Simulation summary

With rev-vdW-DF2//r2SCAN+rVV10, we obtain for the reaction Cu(acnac)* + H* (on O) → Cu vacancy holding 1 H + Cu(acnac)(g) (acnac = 4-iminopent-2-en-2-olate) at a top Cu atom (originally bonded to 1 O) on bare Cu2O(111) (1.24 nm² cell) (remark: not checked against measurements; its electronic state is in doubt) an E_des of the etch product of 2.50 eV.
With B3LYP-D4/C-PCM with no outer waters, we obtain for aqueous [Hf(C2H3O2)(OH)(H2O)4]²⁺ (pentagonal bipyramidal, singlet, ligand bound by 2 carboxyl O; ligand, in any protonation state: acetate) a harmonic frequency of the highest-energy normal mode of 3895 1/cm.
With RPBE + dilute-defect thermodynamics with r2SCAN vibrations, we obtain for a missing Si atom in orthorhombic CaSi (calcium monosilicide) in Cmcm, orthorhombic (remark: the same calculation in r2SCAN missed its lab check on diffusion in compounds) a log10 of the equilibrium defect concentration per lattice site at 400 °C in the stoichiometric crystal of -8.7, a log10 of the equilibrium defect concentration per lattice site at 400 °C with 0.2 at.% excess Ca of -2.4 and a log10 of the equilibrium defect concentration per lattice site at 400 °C with 0.2 at.% excess Si of -13.8.
Calculations on an In atom (neighbours O at 2.04, 2.10, 2.14, 2.15 and 2.23 Å; nearest metal Ga at 3.01 Å; 4.62 Å from the defect) at an O vacancy (charge +1; the missing O was bonded to 1 In and 2 Ga; nearest metals Ga at 1.8 Å, Ga at 1.8 Å, In at 2.5 Å, Ga at 3.0 Å and Zn at 3.2 Å) in a-In–Ga–Zn–O with cation ratio In:Ga:Zn = 1:3:2 with LAK on r2SCAN geometries (remark: not checked against measurements; a learned potential made the glass; the isotropic part lacks core polarization; this form is never the stable one in HSE06) yield an A_iso(¹¹⁵In) of 26.6 MHz, an A_min(¹¹⁵In) (hyperfine principal value of smallest magnitude) of 25.2 MHz, a principal value of A(¹¹⁵In) with the second-largest magnitude of 25.4 MHz and a ¹¹⁵In A-tensor principal value (largest by absolute value) of 29.2 MHz.
With LDA, we obtain for Si-doped tetragonal ZrO2 (P42/nmc) with 12.5% of the cation sites substituted (fully relaxed Zr28Si4O64 supercell, one special quasi-random structure) (remark: not checked against measurements; the tetragonal cell is distorted, and is tetragonal only on average) a computed Eg (counting any defect levels) of 3.88 eV.
Calculations on a free-standing 0.7 nm thick (110) film of Ta in Im-3m (3 atomic layers, 300 K, current along [001]) with PBEsol on rescaled r2SCAN geometries (remark: not checked against measurements) yield a ballistic conductance per unit width at E − EF = -0.2 eV of 15.8 G₀/nm, a ballistic conductance per unit width at E − EF = -0.1 eV of 16.4 G₀/nm, a ballistic conductance per unit width at E − EF = +0.1 eV of 16.7 G₀/nm and a ballistic conductance per unit width at E − EF = +0.2 eV of 15.5 G₀/nm.
Calculations on the third intermediate in the aqueous cleavage of the Si-O bond of Si(OPO(OH)2)(OSiH3)2-OSiH3 (a cluster model of SiO2) by water (3 further explicit waters, in pure water, associative path; at this point: adduct) with B3LYP-D4/C-PCM yield a Si–O distance to the leaving group of 1.900 angstrom.
Calculations on the surface step NH3* + F* → NH2* + HF* on an Mo(321) slab carrying 7.2 preadsorbed F atoms per nm² (cell cross-section 1.11 nm^2) with harmonic transition-state theory on optB88-vdW//rev-vdW-DF2 (remark: the same calculation in rev-vdW-DF2 missed its lab check on clean surfaces' barriers; an adsorbed state may be short-lived) yield a common logarithm of the rate constant of the back reaction in s⁻¹ per site, at 300 °C and unit coverages of 9.9.
Calculations on an extra Zr atom in amorphous Ru50Ta50 (relaxed from the largest voids, mean over sites) with PBEsol on r2SCAN geometries (remark: the same calculation in r2SCAN missed its lab check; a learned potential made the glass; some hops end in hardly any well; single hops understate the barrier to diffusion) yield a migration barrier of the lowest-energy single hop, relative to its starting site of 1.79 eV.
With transition-state theory on rev-vdW-DF2//r2SCAN+rVV10, we obtain for the reaction O-H* + MoOF4 → O-MoOF3* + HF on beta-Si3N4 (0001) with 6.0 OH and 6.0 NH groups per nm² (1.50 nm² periodic slab, gas held at 10 Pa) (remark: this method missed its lab check on sticking probabilities; from a constrained structure, not a true saddle; includes a surface proton's move; the slab has a lower form; with estimated vibrations) an Arrhenius activation energy for reaction from the adsorbed state (250 °C) of 1.10 eV and a log10 of the rate constant from the adsorbed state in s⁻¹ at 250 °C of 2.6.
With HSE06-D3(BJ)//r2SCAN+rVV10 with a CCSD(T) cluster correction, we obtain for the etch step (*Ge)(*Si)(*SiH)SiH + H(g) → (*Si)(*SiH)SiH2 + *Ge• (H• breaking the Si-Ge back bond, from the Si side; Ge in place of one of the site's Si neighbours) on dimer-reconstructed Si(100)-(2×1) surface with each dimer atom capped by one H (1.18 nm^2 surface supercell) (remark: not checked against measurements) a reaction energy relative to the separated reactants of -1.04 eV.
With B3LYP-D4/C-PCM, we obtain for the second transition state in the aqueous cleavage of the Si-O bond of Si(NH2)2(OH)-OSiH3 (a cluster model of silicon oxynitride) by F⁻ (3 further explicit waters, etchant at 1 mol/L, associative path; at this point: Si-O breaks) a Si–O distance to the leaving group of 2.693 angstrom and a magnitude of the imaginary wavenumber of 69 1/cm.